Q: What does DFT-r2SCAN give for SnAlLiSc (Pmmm)?
A: The near-Fermi-level density of states (DOS, window half-width ≈ 0.2 eV) is 0.269 states/eV per atom, the mean Fermi speed is 7.080 10⁵ m/s, the GH is 53.83 GPa, the Hill-averaged Young's modulus is 126.8 GPa, the polycrystalline Poisson's ratio ν (Hill average) is 0.178 and the longitudinal wave speed cL in a polycrystal is 5.649 km s⁻¹.